Calculations on a PtSSe (Se-Pt-S from the bottom) on PtSe2 bilayer as its top layer slides from the AbC AcB into the AbC BaC stacking (bottom-up stacking notation, uppercase anions, strained into a commensurate 1×1 cell) with rev-vdW-DF2 (remark: not checked against measurements) yield a unit cell length a of 3.669 Å, a change in the electrostatic potential step (top vacuum minus bottom vacuum) of -171.0 mV and a 2D ferroelectric polarization (half the magnitude of the out-of-plane dipole change per area on switching) of 0.757 pC/m.

With rev-vdW-DF2, we obtain for a bilayer of GaSe-type GaInSe2 (Se-Ga-In-Se from the bottom) on GaSe-type GaInSe2 (Se-In-Ga-Se from the bottom) sliding from AbbA BaaB to AbbA CbbC stacking (site order: bottom to top, uppercase = anion) (remark: not checked against measurements) a lattice constant (fixed at the monolayer value) of 3.904 Å.

With DFT-PBEsol, we obtain for a CuInP2S6-type monolayer of CuAlP2Se6 (relaxed from a polar start, dipole pointing up) (remark: not checked against measurements; another form is lower than the polar one) a unit cell length a of 6.253 Å, a thickness from atomic positions (z_max − z_min) of 3.37 Å, a perpendicular 2D polarization P_⊥ (positive from bottom to top) of 4.08 pC/m and a voltage of the top-side vacuum with respect to the bottom-side vacuum of 0.461 V.

Calculations on a bilayer of PtSSe (S-Pt-Se from the bottom) on GaS sliding from AbbA BaC to AbbA CbA stacking (bottom-up stacking notation, uppercase anions, strained into a commensurate 1×1 cell) with rev-vdW-DF2 (remark: not checked against measurements) yield a unit cell length a of 3.614 Å, a change in the electrostatic potential step (top vacuum minus bottom vacuum) of -123.0 mV and a 2D ferroelectric polarization (half the magnitude of the out-of-plane dipole change per area on switching) of 0.545 pC/m.

With rev-vdW-DF2, we obtain for a parallel bilayer of GaSe sliding from AbbA BccB to AbbA CaaC stacking (under a vertical pressure of 2 GPa, sites lettered from the bottom, anions in capitals) (remark: not checked against measurements) a lattice constant (fixed at the monolayer value) of 3.783 Å, a change in the electrostatic potential step (top vacuum minus bottom vacuum) of 81.5 mV, a 2D ferroelectric polarization (half the magnitude of the out-of-plane dipole change per area on switching) of 0.361 pC/m, a monolayer 2D elastic constant C11 of 72.4 N/m and a monolayer 2D elastic constant C12 of 16.2 N/m.

With optB86b-vdW, we obtain for a stack of 5 MoSe2 monolayers in AbA/BcB/AbA/BcB/CaC order from the bottom (site order: bottom to top, uppercase = anion) (remark: not checked against measurements) a lattice constant (fixed at the monolayer value) of 3.291 Å, a potential step ΔV (upper minus lower vacuum) of -104.9 mV and a perpendicular 2D polarization P_⊥ (positive from bottom to top) of -0.929 pC/m.

With DFT (LDA), we obtain for an α-In2Se3-type Al2SeTe2 monolayer ordered Se-Al-Te-Al-Te upward (relaxed from a polar seed structure with metal-anion tetrahedra below and octahedra above) (remark: not checked against measurements; another form is lower than the polar one) a unit cell length a of 3.916 Å.

Calculations on a SnSSe (S-Sn-Se from the bottom) on SnSe2 bilayer as its top layer slides from the AbC AcB into the AbC BaC stacking (bottom-up stacking notation, uppercase anions, strained into a commensurate 1×1 cell) with r2SCAN+rVV10 (remark: not checked against measurements) yield a unit cell length a of 3.774 Å, a biaxial strain ε applied to the SnSe2 layer of -1.08 %, a biaxial strain of the SnSSe (S-Sn-Se from the bottom) layer of 1.02 %, a magnitude of the electrostatic potential drop across a lone SnSSe layer on this lattice of 0.300 V, a change in the electrostatic potential step (top vacuum minus bottom vacuum) of -42.8 mV and a 2D ferroelectric polarization (half the magnitude of the out-of-plane dipole change per area on switching) of 0.190 pC/m.